r²SCAN gives Mg₃WN₄ (No. 31) an electron effective mass along [100] of 2.7 mₑ, a conduction-band effective mass along c of 3.8 mₑ and an effective mass of electrons along the crystallographic b axis of 6.1 mₑ.

r²SCAN gives MgSO4 (Cmcm) an electron effective mass along [100] of 0.44 mₑ, an effective mass of electrons along the crystallographic b axis of 0.52 mₑ and a conduction-band effective mass along c of 0.57 mₑ.

r²SCAN gives In(SH)S (No. 31) an electron effective mass along [100] of 0.20 mₑ, a conduction-band effective mass along c of 0.20 mₑ and an effective mass of electrons along the crystallographic b axis of 0.27 mₑ.

r²SCAN predicts that Na₃Pb₂NpS₆ (No. 12) has a conduction-band effective mass at 8° from the a axis of 2.3 mₑ, an electron m* at 8° relative to the a–b plane normal of 10 mₑ and an effective mass of electrons along the crystallographic b axis of 16 mₑ.

r²SCAN+rVV10 predicts that RbYIn₂Cl₆ (No. 146) has an electron mass m* in the basal (ab) plane of 1.3 mₑ and a conduction-band effective mass along c of 0.79 mₑ.

r²SCAN+rVV10 predicts that NaTl₂YCl₆ (No. 148) has an electron mass m* in the basal (ab) plane of 1.1 mₑ and a conduction-band effective mass along c of 0.47 mₑ.

r²SCAN+rVV10 gives C₁₃H₁₁ClN₂OPt (No. 2) an effective mass of electrons at an angle of 10° to the normal of the (100) plane of 2.3 mₑ, a me* at 15° from [01−1] of 4.2 mₑ and an electron effective mass at 22° from the b axis of 20 mₑ.

r²SCAN+rVV10 gives Hg₃SiSe₂F₆ (No. 164) an electron mass m* in the basal (ab) plane of 0.59 mₑ and a conduction-band effective mass along c of 1.2 mₑ.

r²SCAN+rVV10 gives Bi₂Sn₂S₅ (No. 164) an electron mass m* in the basal (ab) plane of 0.19 mₑ.

r²SCAN gives KPuO(AsO₄) (No. 15) a conduction-band effective mass along c of 1.5 mₑ.

r²SCAN predicts that LiCa₃Si₂N₅ (No. 15) has a conduction-band effective mass at 20° from the a axis of 0.65 mₑ, a me* at 5° from [101] of 0.84 mₑ and an effective mass of electrons along the crystallographic b axis of 7.5 mₑ.

r²SCAN+rVV10 gives C6H6AgClN4O4 (P-1) a conduction-band effective mass along c of 0.97 mₑ, an effective mass of electrons at an angle of 14° to the normal of the (100) plane of 9.3 mₑ and an electron effective mass at 16° from the b axis of 33 mₑ.

r²SCAN gives CsTcF₅ (No. 26) an electron effective mass along [100] of 27 mₑ.

r²SCAN gives Rb₂Zr(IO₃)₆ (No. 148) an electron mass m* in the basal (ab) plane of 2.7 mₑ and a conduction-band effective mass along c of 2.5 mₑ.

r²SCAN gives CsTc(SO₄)₂ (No. 147) an electron mass m* in the basal (ab) plane of 7.0 mₑ.

r²SCAN+rVV10 gives GeN₄H₁₀F₆ (No. 14) a conduction-band effective mass at 24° from the a axis of 0.76 mₑ, a me* at 14° from [101] of 1.2 mₑ and an effective mass of electrons along the crystallographic b axis of 2.0 mₑ.

r²SCAN gives Y₂IrO₆ (No. 14) a conduction-band effective mass at 3° from the a axis of 1.5 mₑ, an effective mass of electrons along the crystallographic b axis of 7.3 mₑ and an electron m* at 3° relative to the a–b plane normal of 9.4 mₑ.

r²SCAN+rVV10 gives C₁₀H₁₄N₄O₂ (No. 9) a conduction-band effective mass at 12° from the a axis of 1.8 mₑ and an electron m* at 12° relative to the a–b plane normal of 3.0 mₑ.

r²SCAN+rVV10 gives C₁₄H₁₈N₁₂O₈Zn (No. 2) a conduction-band effective mass at 2° from the a axis of 5.8 mₑ, an effective mass of electrons along the crystallographic b axis of 12 mₑ and an effective electron mass along c* of 49 mₑ.

r²SCAN predicts that Sr6ScGa(BO3)6 (R-3) has an electron mass m* in the basal (ab) plane of 37 mₑ.

r²SCAN+U predicts that antifluorite Li₆CoO₄ has an electron mass m* in the basal (ab) plane of 3.2 mₑ and a conduction-band effective mass along c of 3.8 mₑ.

r²SCAN+U predicts that CoZrSbO₆ (No. 102) has an electron mass m* in the basal (ab) plane of 18 mₑ.

r²SCAN+rVV10 predicts that K₃PaSn₂S₆ (No. 12) has a conduction-band effective mass at 10° from the a axis of 34 mₑ and an effective mass of electrons along the crystallographic b axis of 47 mₑ.

r²SCAN predicts that MgScO(BO3) (Pnma) has an effective mass of electrons along the crystallographic b axis of 1.1 mₑ, a conduction-band effective mass along c of 6.2 mₑ and an electron effective mass along [100] of 7.0 mₑ.